bare (111) face of copper, reaction AlMe2(OiPr) → AlMe(OiPr)* + Me* (AlMe2(OiPr) = isopropoxodimethylaluminium) at a full inhibitor layer of acetylacetone (enol) (bound by Hacac → C5H7O2* + ½ H2; 2.7 per nm²), less one molecule per cell,, 1.48 nm² supercell | r2SCAN+rVV10 (remark: not checked against measurements; a lower path may exist; from a constrained structure, not a true saddle; the inhibitors move aside, over an unknown barrier) | transition-state energy (relative to the separated reactants) -1.07 eV | activation barrier (from the adsorbed state) 0.77 eV | shift of the transition-state energy by the inhibitor (inhibited less uninhibited surface, each at its best site) 0.16 eV
a-WO₃ surface (4.1 OH nm⁻²) representing the native oxide of tungsten, reaction O-H* + MoO2Cl2 → O-MoO2Cl* + HCl at a full inhibitor layer of acetic acid (bound by AcOH + OH* → C2H3O2* + H2O; 3.4 per nm²), 1.46 nm² supercell | optB88-vdW//r2SCAN+rVV10 (remark: not checked against measurements; an unconfirmed saddle; one patch of a glass that a learned potential made) | transition-state energy (relative to the separated reactants) 0.54 eV | activation barrier (from the adsorbed state) 1.53 eV | shift of the transition-state energy by the inhibitor (inhibited less uninhibited surface, each at its best site) 0.81 eV
amorphous Si₂₈B₆P₄O₇₅ (BPSG, 3 B : 2 P : 14 Si), reaction B-O + NH3 → B-NH2 + H-O of one molecule with one B-O bond, B–O scission at a site chosen as representative, 1.37 Å bond, target B bound to 3 O, leaving-group O shared by 1 B and 1 Si with a bridging angle of 138° | r2SCAN+rVV10 (remark: barely checked against measurements; the glass is a bond-switching model; probably about 0.2 eV too low, to judge by coupled cluster on molecules) | transition-state energy (relative to the free gas and the empty glass) 0.91 eV | activation barrier (from the molecule's lowest state beside the bond) 1.63 eV
a-Si₃N₄ surface bearing 4.3 NH₂ groups and 4.3 NH groups per nm², reaction N-H* + Ru(tmm)(CO)3 → N-Ru(CO)3(tmm·H)* (Ru(tmm)(CO)3 = tricarbonyl(trimethylenemethane)ruthenium) at a full inhibitor layer of acetic acid (bound by AcOH + NH2* → C2H3O2* + NH3; 4.3 per nm²), less one molecule per cell,, 1.16 nm² supercell | rev-vdW-DF2//r2SCAN+rVV10 (remark: not checked against measurements; from a constrained structure, not a true saddle; its edge-sharing tetrahedra may be unusually reactive; one patch of a glass that a learned potential made; the slab has a lower form; the true top may be higher) | transition-state energy (relative to the separated reactants) 0.95 eV | activation barrier (from the adsorbed state) 1.49 eV | shift of the transition-state energy by the inhibitor (inhibited less uninhibited surface, each at its best site) 0.56 eV